First-principles data

monoclinic magnesium tungsten oxide Mg3WO6 [P2_1/c, No. 14] | r2SCAN meta-GGA | atomic volume: 10.2 Å^3/atom